DFT results

[RPBE//rev-vdW-DF2] the reaction CH3C(O)2CHC(C)O* → CH3C(O)2CC(C)O* + H* on Mo(110): barrier height from the adsorbed reactant to the transition state = 1.40 eV
[ωB97M(2) with measured sublimation enthalpies and rev-vdW-DF2's formation energy of the solid] reaction Ni(iPr-dad)2(g) + 2 SiH2I2(g) → NiSi2(s) + 2 CH3C(CH2)NH2(g) + 2 CH2CNH(g) + 3 C2H4(g) + 4 HI(g), iPr-dad: 1,4-diisopropyl-1,4-diazabutadiene (remark: the same calculation in ωB97M-V missed its lab check): ΔH_298K for the reaction = 7.20 eV
[LAK] La in place of Zr in the a-ZrO2 stack between TiN(001) electrodes, with an added 5.2 O/nm², amorphous ZrO2 region, 8.9 Å away from the last atomic plane of the electrode at interface 1, bonded to 6×O, 8.6×10¹³ cm⁻² (remark: one site in one model): defect-induced gain in Bader electrons of the electrode = -0.42, lanthanum Bader charge = 2.19 e
[PBEsol on HSE06 geometries] 4H-CSi, N_i-F_C, 4H polytype, charge +1, spin 1/2, on the hexagonal site of C, about Cs symmetry, nucleus: Si with 1 N at 1.78 Å and 3 C at 1.86 to 1.87 Å, 1.78 Å from the atom with the most spin (remark: a lower, rearranged state exists): N↑ − N↓ in the atom's Voronoi cell = 0.008 electrons
[r²SCAN] Ta-terminated rock-salt TaN(111) / bcc W(110) junction, bottom-to-top order, 5:6 surface-cell match, maximum strain 1%, 19° twist between close-packed rows of successive crystals (remark: this method missed its lab check; an idealized interface): W-on-TaN work of adhesion = 5.54 J/m²
[PBEsol] tetragonal Al3Ti intermetallic (space group #139), randomly placed Al atoms on Ti sites, D0₂₂ structure, 12.0 defects per 100 lattice sites, i.e. 48% of the Ti sublattice (remark: a cell changed shape, which a film might not allow): RMS atomic displacement from lattice sites = 0.07 Å, largest principal strain against the perfect crystal at equal volume (in any cell, uncertain by up to 2 points) = 4.9 %
[scalar-relativistic PBE0] isolated neutral I–Re atom pair, energies in the center-of-mass system, classical scattering by the repulsive branch of the lowest state identified (remark: not checked against measurements): σMT(E = 100 eV) = 5.84 Å², σMT(E = 300 eV) = 3.79 Å², σMT(E = 1000 eV) = 2.16 Å², σMT(E = 3000 eV) = 1.21 Å²
[HSE06] rutile O2Ti (space group #136), point defect Nb_Ti (remark: a further charge may be stable; this method missed its lab check): maximum stable charge state, q_max = 1 e, lowest stable charge state = 0.00 e
[ωB97X-D3(BJ)] the transition state of the gas-phase reaction Al(CH3CH(CH3)O)(CH3)2 + Si(OH)(CH3)(OSiH3)2 → Al(OSi(CH3)(OSiH3)2)(CH3CH(CH3)O)(CH3) + CH4, singlet path; second reactant: a molecular model of a silanol beside a methyl; surface modeled: a low-k organosilicate: r_H–C (forming bond) = 1.52 Å, Mayer's bond order for the nascent hydrogen-carbon bond = 0.36
[r²SCAN] a-InGaZnO4 model prepared by cooling at 3 K/ps, Ga atom (neighbours O at 1.81, 1.86, 1.88 and 1.90 Å; H at 2.10 Å; nearest metal Zn at 2.97 Å; 2.1 Å from the defect) at interstitial H (charge 0; as H on metal; nearest metals Zn at 1.7 Å, Ga at 2.1 Å, Zn at 2.8 Å, Ga at 3.2 Å and In at 3.4 Å) (remark: a learned potential made the glass; this method's Ga and In couplings were 30 to 70% too small in two measured radicals; the isotropic part lacks core polarization; this form is never the stable one in HSE06): isotropic average Tr(A)/3 of the ⁶⁹Ga hyperfine tensor = -99.0 MHz, principal ⁶⁹Ga hyperfine coupling constant of smallest magnitude = -95.0 MHz, principal ⁶⁹Ga hyperfine coupling constant of intermediate magnitude = -99.0 MHz, largest-magnitude principal component of the gallium-69 hyperfine interaction = -101 MHz
[ωB97M-V//ωB97X-D3(BJ)] gaseous GeMe4, name: tetramethylgermane: energy of the relaxed cation relative to the cation at the neutral geometry = -1.04 eV
[optB88-vdW//rev-vdW-DF2] reaction SiOCH(CH2N(CH3)2)(CH3)* → dmap* + Si* on Ni/Si-terminated NiSi(010) (axes b < a < c), dmap: 1-dimethylamino-2-propoxide (remark: not checked against measurements): reaction energy relative to isolated adsorbed species, without coadsorbate interactions = -0.25 eV